Calculated properties

When Mn2TlCs3Cl8 (space group P-3m1, #164) is calculated with r²SCAN+U+rVV10, the largest spin moment within a sphere is 4.27 μB. We ran r²SCAN on YMgCuAg (space group F-43m) and found that its nearest neighbours (Mg–Cu) is 2.95 Å and its nearest neighbours (Y–Ag) is 2.95 Å. We ran r²SCAN+rVV10 on C2H9N4NaO3S (space group P-1, #2) and found that its electron density of states mass is 8.2 m_e, its effective density of conduction states at 300 K is 5.9e+20 per cm³, its distance to the next conduction band is 0.25 eV, its hole mass is 6.5 m_e, its hole density of states mass is 13 m_e and its effective density of valence states at 300 K is 1.2e+21 per cm³. When RbPu(SO4)2 (space group P2/c) is calculated with r²SCAN, the sizes of spin moments (with spin-orbit coupling, Pu) is 4.33 μB. When Rh6Y5La (space group Immm, #71) is calculated with r²SCAN, the width of hyperbolic range is 0.00 eV and the mean interband ε2 from 800 to 2500 nm is 34. We ran r²SCAN+U on FeRbAs2O7 (space group P-1, #2) and found that its mean Bader basin volume (Rb) is 26.6 Å³, its mean Bader basin volume (Fe) is 7.5 Å³, its mean Bader basin volume (As) is 7.9 Å³ and its mean Bader basin volume (O) is 16.0 Å³. When Y2NiCu3Ge4 (space group P-4m2) is calculated with r²SCAN, the elastic constant (C11) is 159 GPa, the elastic constant (C12) is 74.0 GPa, the elastic constant (C13) is 98.3 GPa, the elastic constant (C33) is 161 GPa, the elastic constant (C44) is 29.4 GPa and the elastic constant (C66) is 48.2 GPa. When SnSbTe3 (space group P21/m, #11) is calculated with r²SCAN+rVV10, the electrons per atom (filled shells, Sn 5s) is 1.7, the band centre from the Fermi level (filled shells, Sn 5s) is -6.71 eV, the electrons per atom (filled shells, Sn 5p) is 2.2, the electrons per atom (filled shells, Sb 5s) is 1.9, the band centre from the Fermi level (filled shells, Sb 5s) is -8.98 eV and the electrons per atom (filled shells, Sb 5p) is 2.8. When Sn7Ni2Nd3 (space group Cmmm, #65) is calculated with r²SCAN, the interband ε2 (3 eV) is 15 and the interband ε2 (5 eV) is 8.3. When Cs2Pb3Br8 (space group C2/m) is calculated with r²SCAN + SOC, the valence spin splitting is 0.00 meV, the valence spin splitting coefficient α is 0.00 eV Å, the conduction spin splitting is 0.00 meV and the conduction spin splitting coefficient α is 0.00 eV Å. We ran r²SCAN on Ga7Ba2Ge (space group P-4m2, #115) (remark: metallic, and in good metals electrons carry most of the heat) and found that its bulk over shear modulus is 1.54, its longitudinal sound speed is 4.06 km/s, its transverse sound speed is 2.39 km/s, its mean sound speed is 2.65 km/s, its Debye temperature is 280 K and its minimum lattice thermal conductivity is 0.62 W/(m K). When KF6H (space group C2/m, #12) is calculated with r²SCAN, the mean electron mass is 4.90 electron masses. We ran r²SCAN on NiBaN (space group Pnma, #62) and found that its mean Bader charge (Ba) is 1.32 e, its mean Bader charge (Ni) is 0.13 e and its mean Bader charge (N) is -1.45 e. We ran r²SCAN on MgSr2SbO6 (space group R-3, #148) and found that its density is 5.43 g/cm³. When TiSr2S8O28 (space group P21/c, #14) is calculated with r²SCAN, the quadrupole coupling size (Ti) is 19.4 MHz and the highest NQR line (Ti) is 4.16 MHz. When CuRu5Nb6 (space group Immm, #71) is calculated with r²SCAN, the interband ε2 (3 eV) is 25 and the interband ε2 (5 eV) is 15. When ZnPdZrSc (space group P4mm, #99) is calculated with r²SCAN, the unscreened plasma energy of free electrons is 3.29 eV, the least unscreened plasma energy over polarisations is 2.83 eV, the lowest plasmon is 12.98 eV, the plasmonic quality −ε1/ε2 at 633 nm is 0.30, the sunlight absorbed by an opaque piece is 42 % and the daylight through a 10 nm film is 32 %. When Be2TiScSi2 (space group P-3m1, #164) is calculated with r²SCAN, the states at the Fermi level is 0.38 per eV per atom. We ran r²SCAN on CrCo2Zn (space group P4/mmm) and found that its nearest neighbours (Cr–Co) is 2.42 Å and its nearest neighbours (Co–Zn) is 2.52 Å. When C9H15NO2 (space group P1) is calculated with r²SCAN+rVV10, the energy above hull is 107 meV/atom, the cohesive energy is 4.54 eV/atom and the density is 1.27 g/cm³. We ran r²SCAN on SnHfMg2 (space group P4/mmm, #123) and found that its theoretical band gap is 0.0 eV. When GaMgTlF6 (space group Imma, #74) is calculated with r²SCAN, the field gradient Vzz (Tl) is -8.28 ×10²¹ V/m², the field gradient's asymmetry (Tl) is 0.17, the field gradient Vzz (Mg) is -1.01 ×10²¹ V/m², the field gradient's asymmetry (Mg) is 0.18, the quadrupole coupling size (Mg) is 4.86 MHz and the highest NQR line (Mg) is 1.45 MHz. We ran r²SCAN+rVV10 on Tl2CeCu2Se4 (space group C2/m) and found that its mean Bader charge (Tl) is 0.57 e, its mean Bader charge (Ce) is 1.79 e, its mean Bader charge (Cu) is 0.37 e and its mean Bader charge (Se) is -0.92 e. We ran r²SCAN shifted to the HSE06 gap on MgLi4TeO6 (space group C2, #5) and found that its refractive index at long wavelengths is 1.75, its electronic permittivity is 3.06, its refractive index at 589 nm is 1.77, its birefringence at long wavelengths is 0.011, its birefringence at 589 nm is 0.011 and its Abbe number is 53.